Calculated properties

Crystal & System & Functional & Remark & min. Y-O bond distance [angstrom] & max. Y-O bond distance [angstrom] & Length of the Y-S bond to the adsorbed species [angstrom] \\
\hline
hydroxylated bixbyite Y2O3(111), with 3.1 bridging OH per nm² & surface Y atom (bonded to 5 O, and to S of the adsorbate; 1.5 Å below the adsorbate-free surface's top heavy atom) beside reacted EtSH (split into C2H5S (on Y) and H (on O)), coverage 0.52 per nm² & r²SCAN+rVV10 & other products may be lower & 2.25 & 2.35 & 2.90 \\